Calculations on In5GaN3As3 (P3m1) (at 5 GPa) with PBEsol yield an electronic DOS in a window of about ±0.4 eV centered on the Fermi energy of 0.301 states/eV per atom.
Calculations on Al5Ga3P4As4 (P1, no. 1) with PBEsol yield an electronic DOS in a window of about ±0.4 eV centered on the Fermi energy of 0.315 states/eV per atom.
Calculations on HfTiZr2Se8 (C2) (on the lattice of HfTiZr2S8) with rev-vdW-DF2 yield an electronic DOS in a window of about ±0.4 eV centered on the Fermi energy of 0.246 states/eV per atom.
With MS0, we obtain for Cr3AlN2 (P63/mmc, no. 194) (on the lattice of Ti3AlN2) an electronic DOS in a window of about ±0.4 eV centered on the Fermi energy of 0.356 states/eV per atom, a spin polarization near the Fermi level of 1.35 % and a maximum local spin moment of 2.675 μ_B.
With LDA, we obtain for paramontroseite VO2 (Pnma, no. 62) (-2% uniaxial strain along [001]) an electronic DOS in a window of about ±0.4 eV centered on the Fermi energy of 0.612 states/eV per atom, a spin polarization near the Fermi level of 64.32 % and a maximum local spin moment of 0.979 μ_B.
Calculations on Ni9AuSn2 (P4/mmm, no. 123) with r2SCAN+SOC yield an electronic DOS in a window of about ±0.4 eV centered on the Fermi energy of 0.936 states/eV per atom, a maximum local spin moment of 0.637 μ_B and a maximum magnitude of the site-projected orbital moment of 0.036 μ_B.
With LAK, we obtain for Ge4Si5C3 (P3m1, no. 156) (+0.8% biaxial strain in the (0001) plane) an electronic DOS in a window of about ±0.4 eV centered on the Fermi energy of 0.071 states/eV per atom.
With LDA, we obtain for Co3Ni3GeSi5 (Pmm2, no. 25) (-1.5% biaxial strain in the (001) plane) an electronic DOS in a window of about ±0.4 eV centered on the Fermi energy of 0.447 states/eV per atom, a spin polarization near the Fermi level of -13.22 % and a maximum local spin moment of 0.408 μ_B.